DFT results

(001) NbTa2C3 surface [I4/mmm], 13.4 Å thick | PET-OMat-S (machine-learned potential) | surface formation energy: 1.13 J/m2
TaN [P-62m], (10-11) surface, 7.3 Å film | SevenNet-0 (machine-learned potential) | surface formation energy: 1.48 J/m2
(111) Na2Te surface [Fm-3m], 8.4 Å thick | DFT-LDA | surface formation energy: 0.26 J/m2
(110) chalcopyrite MgGeAs2 surface, 4.2 Å thick | SevenNet-0 (machine-learned potential) | surface formation energy: 0.44 J/m2
(11-20) Sr2NF surface [R-3m], 3.8 Å thick | AM05 (remark: doubtful: it includes the strain energy of another functional's geometry) | surface formation energy: 0.84 J/m2
(11-20) gamma-MoC surface, 8.7 Å thick | PET-OMat-S (machine-learned potential) | surface formation energy: 3.45 J/m2
TaWMo [Fmm2], (010) surface, 9.1 Å film | EAM (force field) | surface formation energy: 2.25 J/m2
(11-20) Y3Si2I surface [P-3m1], 8.3 Å thick | PET-OMat-S (machine-learned potential) | surface formation energy: 0.97 J/m2
(111) antifluorite SnMg2 surface, 11.8 Å thick | DFT (PBE) | surface formation energy: 0.44 J/m2
(11-20) AlNbTiC surface [P-3m1], 4.6 Å thick | PET-MAD-S 1.6 (machine-learned potential) | surface formation energy: 2.67 J/m2
(10-10) 6H-ZnS surface, 4.4 Å thick | DFT-LDA | surface formation energy: 1.03 J/m2
(001) MgO surface, 6.4 Å thick | DFT (PBE) | surface formation energy: 0.90 J/m2 [observed: surface energy = 1.2 J/m² ((001) face, extrapolated to 0 K, cleavage or contact angle)]